{"formula": "a rearranged form of fluorinated rutile TiO2(110), with terminal F and bridging F, after adsorbing 7.0 HF per nm²", "case": "1.15 nm² cell", "xc": "r²SCAN+rVV10", "remark": "a rebuilt layer, which a real surface needn't reach; from a provisional projection; sensitive to the slab's thickness", "baseline mean ICOHP per surviving O–Ti back bond, prior to modification, surface O that goes on to bond 1 added H [eV]": -5.10, "bond-averaged ICOHP for intact back bonds from surface O with 1 added H to neighboring Ti, after modification [eV]": -3.62}